Simulation summary

r2SCAN+U predicts that NiGaF5 in P21212, No. 18 has a volume of 11.0 Å³ per atom. r²SCAN predicts that ScIn4N5 in F-43m, No. 216 has a magnetic moment of 0.00 Bohr magnetons per atom. r2SCAN+rVV10 predicts that GaS2 in Aea2, No. 41 has an E_form of -0.59 eV per atom. HSE06 predicts that Sr3IrO5 in C2/c, No. 15 has a calculated energy gap of 1.42 eV.